Simulation summary

| compound | symmetry | case | method | result |
|---|---|---|---|---|
| α-quartz SiO2 | P3221 | P on O's site, charge 0, spin 1/2, about C1 symmetry, nucleus: Si with 3 O at 1.61 to 1.62 Å and 1 P at 2.17 Å, 2.17 Å from the atom with the most spin, mean of 2 alike | DD-PBE0 on HSE06 geometries | net spin on the atom (in its Voronoi cell) 0.020 electrons |
| monoclinic HfO2 | P2_1/c, no. 14 | pair made of an O vacancy defect and an O vacancy defect, charge -3, spin 1/2, on the O site with 4 Hf at a mean 2.20 Å and the O site with 4 Hf at a mean 2.20 Å, about Ci symmetry, nucleus: Hf with 7 O at 2.06 to 2.26 Å, 3.37 Å from the atom with the most spin, mean of 2 alike | HSE | net spin on the atom (in its Voronoi cell) 0.003 electrons; net d spin on the atom (in its PAW sphere) 0.002 electrons |